Computed values

Formula & Method & Result \\
\hline
Y_Mo-V_Se defect pair in a free-standing 2H-MoSe$_2$ monolayer & rev-vdW-DF2 & stable charge state at midgap Fermi level -1 e \\
complex of Ni_W and a nearby H adatom in unsupported monolayer 2H-WSe$_2$ & r2SCAN+rVV10 & stable charge state at midgap Fermi level 0.00 e \\
Fe on Mo's site beside O on S's site in free-standing monolayer 2H-MoS$_2$ & rev-vdW-DF2 & stable charge state at midgap Fermi level 0.00 e \\
Ca adatom on a freestanding 2H-WS$_2$ monolayer & dielectric-dependent range-separated hybrid r2SCAN & stable charge state at midgap Fermi level 1 e; most positive stable charge state 2 e; stable charge state, min. 0.00 e \\
substitutional Pb on the Te site in freestanding 2H-MoTe$_2$ monolayer & rev-vdW-DF2 & stable charge state at midgap Fermi level 0.00 e \\
vacancy of B beside O on N's site in free-standing monolayer h-BN & rev-vdW-DF2 & stable charge state at midgap Fermi level -1 e \\
OH on S's site in free-standing monolayer SnS (puckered) & rev-vdW-DF2 & stable charge state at midgap Fermi level 1 e \\
Re substituting for In in free-standing monolayer InSe & dielectric-dependent range-separated hybrid r2SCAN & stable charge state at midgap Fermi level 0.00 e; most positive stable charge state 1 e; stable charge state, min. -1 e \\